Computed values

At the r²SCAN level, one impact of a neutral 15 eV Ar atom on Si(100)-(2×1), with one H on each dimer atom (incident along the normal, on a line that passes 1.92 Å from Si 1.2 Å below the top and 0.14 Å from Si 2.5 Å below the top, slab at 0 K, at the moment of the greatest force on the projectile) (remark: not checked against measurements; one trajectory, not a mean) shows a potential energy V (zero for the slab at rest with the projectile far away) of 9.21 eV.